Simulation summary

* InPS2Se2 (C2, monoclinic): DFT-r2SCAN volume 27.0 Å³/atom